Computed values

[r2SCAN] low-density amorphous InGaZnO4 (5.53 g/cm³), Ga atom (bonded to 5 O; 3.78 Å from the defect) at interstitial H (charge -1; as H on metal; nearest metals In at 1.9 Å, In at 2.3 Å, Ga at 3.2 Å, In at 3.2 Å and In at 3.3 Å) (remark: such values missed their lab check; a learned potential made the glass; usually not the lowest form at this charge; the sign means little, as η is near 1): quadrupole coupling C_Q of ⁷¹Ga = 6.4 MHz, field-gradient asymmetry η = 0.92